| crystal | system | functional | remark | (+3/+2) charge transition level above the a-InGaZn₄O₇ VBM [eV] |
|---|---|---|---|---|
| O vacancy with added H near the amorphous HfO₂/amorphous InGaZn₄O₇ interface | depth in a-InGaZn₄O₇ = 0.9 Å, relative to interface 2 | DFT-HSE06 | one site in one model; the glass itself may hold the carrier; the passivant doesn't stay bonded at the defect; a nearby site is lower; a lower state of another sort isn't counted; includes a wider rearrangement of the stack; its depth differs with its charge; this method missed its lab check | 0.28 |